a-SiO2 with 4.1 surface OH sites per nm², band of the antisymmetric Si-O stretch of O bonded to two Si (the higher in wavenumber of 2 such; one mode per cell) at the reacting site after the step O-H* + O-Si(nPr)Cl2* → (O)2Si(nPr)Cl* + HCl (earlier: Si(nPr)Cl3 binds at O-H and loses Cl as HCl), 1.5 nm² cell; rev-vdW-DF2 (remark: not checked against measurements; one small patch, and a learned potential made the glass; the product may have lower forms); infrared intensity I⊥ (per cell, field perpendicular to the surface plane) 210 km/mol
baddeleyite-type hafnia, fluorine-titanium pair (F_O–Ti_Hf), on the O site with 3 Hf neighbours at a mean 2.08 Å, net spin 0 μB at charge +1 and 1 μB at charge 0, in a metastable form at charge 0; DD-r²SCAN (remark: the host also self-traps holes; such values missed their lab check); full width at half maximum of the emission band at 0 K for hole capture at charge 0 0.57 eV